Calculations on Ga replacing Si at a full screw dislocation in SiC (space group F-43m) (Burgers vector 1/2⟨110⟩, line along ⟨110⟩, core structure: glide set, reconstructed with a double period, one defect per 12.3 Å of line) with HSE06 on r2SCAN geometries (remark: the same calculation in r2SCAN missed its lab check in Si) yield a defect–dislocation binding energy for q = -1, positive for attraction of 0.58 eV and a defect–dislocation binding energy for q = 0, positive for attraction of 1.38 eV. With HSE06 on r2SCAN geometries, we obtain for substitutional Ge on the As site at the As-core 30° Shockley partial in GaAs (space group F-43m) (Burgers vector 1/6⟨112⟩, line along ⟨110⟩, glide plane (111), core structure: glide set, with its core atoms paired along the line, one defect per 16.0 Å of line) (remark: the same calculation in r2SCAN missed its lab check in Si; includes the potential of a charged line, which depends on the cell) a defect–dislocation binding energy for q = -1, positive for attraction of 0.64 eV. With r²SCAN, we obtain for Ti interstitial at the perfect 60° dislocation in Si (space group Fd-3m) (Burgers vector 1/2⟨110⟩, line along ⟨110⟩, glide plane (111), core structure: glide set, with a 5/7 ring and its core atoms paired along the line, one defect per 15.4 Å of line) (remark: this method missed its lab check) a defect–dislocation interaction energy, attraction counted as positive, Fermi energy 0.21 eV above the valence band edge of 0.36 eV and a defect–dislocation interaction energy, attraction counted as positive, Fermi energy 0.34 eV above the valence band edge of 0.36 eV.